First-principles data

Q: What does GW (G0W0 from PBE) give for zinc-blende SiGe?
A: The theoretical energy gap is 1.05 eV.
In experiments on Si0.5Ge0.5 (alloy, amorphous), the optical gap is 1.43 eV (film, hydrogenated a-Si,Ge:H, about 50 at.% Ge, magnetron sputtered, Tauc plot).

Q: What does HSE06@PBE give for CdAs2 (I4122)?
A: The theoretical energy gap is 0.78 eV.
In experiments on it, the band gap is 1.0 eV (tetragonal).

Q: What does PBE give for MgMn6Ga3As3 (P-6m2) (+1.6% equibiaxial strain in (0001))?
A: The theoretical energy gap is 0.00 eV.

Q: What does PBE give for Nb2WRuO8 (Pmmm)?
A: The theoretical energy gap is 0.00 eV.

Q: What does PBEsol give for Cu2MnSnSe4 (Amm2)?
A: The theoretical energy gap is 0.00 eV.
When Cu2MnSnSe4 (kesterite, I-4) is measured, the band gap is 0.88 eV (direct).

Q: What does GW (G0W0 from PBEsol) give for Ga3AlN4 (P3m1) (+1.6% uniaxial strain along [0001], other dimensions held)?
A: The theoretical energy gap is 3.41 eV.
When Al0.25Ga0.75N (alloy, amorphous) is measured, the optical gap is 4.1 eV (film, from transmission cutoff near 300 nm, UV-visible transmission).

Q: What does LDA give for Ba2Cu3O4Cl2 (I4/mmm) (+1.5% shear strain between [001] and [100])?
A: The theoretical energy gap is 0.00 eV.

Q: What does GW (G0W0 from PBE) give for Li2SiO3 (Cmc21) (-3.6% biaxial strain in the (001) plane)?
A: The theoretical energy gap is 8.56 eV.